First-principles data

Cu2 Ti1 W1 in P4mm
functional: DFT-PBEsol
mean atomic volume: 13.7 A^3/atom